Computed values

* cooperite (platinum(II) sulfide): r2SCAN max. polar LO freq. 406 1/cm